Simulation summary

When monoclinic NdPO4 (No. 14) is calculated with revPBE+D3 (remark: 4f levels left out), the theoretical least direct gap is 5.86 eV. When rutile TiO2 (P42/mnm) (on the r2SCAN structure) is calculated with PBEsol (remark: on the structure from r²SCAN), the electronic permittivity is 7.92. In the lab, TiO2 (P42/mnm) shows an electronic permittivity of 7.3 (rutile, square of refractive index). We ran PBEsol on monoclinic Nb3Se5Cl7 (No. 11) and found that its lattice constant a is 7.979 Å, its lattice constant b is 12.530 Å, its lattice constant c is 8.272 Å and its cell angle β is 110.14 degrees. When EuO (Fm-3m) is calculated with rev-vdW-DF2, the net moment is 3.46 μB/atom. Measurements on it find a saturation moment per atom of 3.4 μB (rock-salt).